Calculated properties

BaMn2O3 (No. 71), neutral V_O by r2SCAN with the RPA's correction -> RPA-corrected vacancy formation energy of the most electronegative element 5.31 eV